Computed values

- silicon, carbon–hydrogen complex (C(i)–H(i)), charge state +1: DFT (r2SCAN) (remark: such values missed their lab check; one k-point can split like atoms by about 0.3 eV; the frozen core may make Si's shifts 10 to 20% too large) Si 2p ΔBE (initial state, defective minus perfect crystal, 2-atom average at 3.5 Å from the defect center) 0.32 eV, Si 2p BE(defective) − BE(pristine), initial state only, 2-atom mean for the lower-valued of 2 kinds of site at 3.9 Å from the defect centre 0.17 eV, initial-state Si 2p core-level binding energy shift relative to the pristine crystal, averaged over 2 atoms at 3.9 Å from the defect center (higher value of 2 inequivalent site types at that distance) 0.48 eV, initial-state chemical shift of the silicon 2p binding energy for one atom 4.0 Å from the centre of the defect, referenced to the perfect lattice 0.45 eV, initial-state chemical shift of the silicon 2p binding energy for one atom 4.9 Å from the centre of the defect, referenced to the perfect lattice 0.40 eV